| Crystal | Symmetry | Case | Method | Remark | Result |
|---|---|---|---|---|---|
| 4H-SiC | - | Ti_Si-Mg_Si, Si_k–Si_k site pair, M(q = -1) = 1 μ_B, M(q = -2) = 0 μ_B | HSE06 hybrid DFT | such values missed their lab check | relaxation energy in charge state -1, from the equilibrium geometry of charge state -2 0.33 eV; Huang–Rhys factor S for relaxation in charge state -1 from the geometry of charge state -2 4.8; effective phonon energy at charge -1, -1/-2 configuration coordinate 61 meV; relaxation energy in charge state -2, from the equilibrium geometry of charge state -1 0.40 eV; Huang–Rhys factor S for relaxation in charge state -2 from the geometry of charge state -1 5.4; effective phonon energy at charge -2, -1/-2 configuration coordinate 68 meV |
| diamond cubic Si | Fd-3m, cubic | O_i-N_i, net spin moment: 0 μB for charge +1, 1 μB for charge 0 | r2SCAN meta-GGA | one charge is never the lowest (negative U); such values missed their lab check | relaxation energy in charge state +1, from the equilibrium geometry of charge state 0 0.70 eV |
| corundum (Al2O3) | - | W_Al, net spin moment: 0 μB for charge +3, 1 μB for charge +2 | HISS | a lower state was found; such values missed their lab check | relaxation energy in charge state +3, from the equilibrium geometry of charge state +2 1.30 eV; Huang–Rhys factor S for relaxation in charge state +3 from the geometry of charge state +2 16; effective phonon energy at charge +3, +3/+2 configuration coordinate 73 meV; relaxation energy in charge state +2, from the equilibrium geometry of charge state +3 1.33 eV; Huang–Rhys factor S for relaxation in charge state +2 from the geometry of charge state +3 17; effective phonon energy at charge +2, +3/+2 configuration coordinate 72 meV |
| wurtzite AlN | - | O_i, net spin moment: 0 μB for charge 0, 1 μB for charge -1 | HISS | one charge is never the lowest (negative U); such values missed their lab check | relaxation energy in charge state 0, from the equilibrium geometry of charge state -1 3.17 eV |